Computed values

Q: What does PBEsol give for Al2CuNiPt2 in R3m?
A: The volume per atom is 16.0 Å³/atom.

Task: estimate the SevenNet-0 (machine-learned potential) result for RhCuAg4 in Pmmm.
Answer: minimum optical phonon frequency ω_min at the Γ point (imaginary modes negative) 33.12 cm⁻¹

Q: What does PBEsol give for Al4Mg in I4/m (remark: without LO-TO splitting)?
A: The highest Γ-point phonon frequency is 295 cm⁻¹.

Task: estimate the r2SCAN result for Tl2GeSeTe in P21/m.
Answer: conduction-band effective mass 0.21 m0